First-principles data

According to a learned potential, orthorhombic Mg2PdPt4Zn3 intermetallic [#47] (pair: Mg Zn) has a minimum MLIP antisite pair formation energy (cells relaxed with the MLIP, not with DFT) of -0.05 eV and a ΔE of the lowest-energy other atomic arrangement vs. the reference crystal by machine-learning force field (minimal cells, or any cell if clearly more stable than the reference, MLFF-relaxed and not DFT-relaxed) of -9 meV per atom.
At the r2SCAN+rVV10 level, orthorhombic LiBe2(BO3)F2 [#37] (remark: without LO-TO splitting) shows a top zone-centre optical mode of 1413 cm^-1.
According to r2SCAN, hexagonal RbSnSb (rubidium tin antimonide) [#186] has a density of states effective mass of holes m_dh of 0.913 m_0, a separation ΔE between the top valence band and the next lower band at the hole band edge of 0.80 eV and an electron Fermi surface complexity factor of 0.9.
According to r2SCAN, tetragonal CePtN (cerium platinum nitride) [#129] has a theoretical density of 10.60 g cm⁻³, a signed distance to the hull of all other phases (positive above) of 83 meV per atom, a cohesive energy of the solid of 6.03 eV atom⁻¹ and a density of states at the Fermi energy of 0.27 per eV per atom.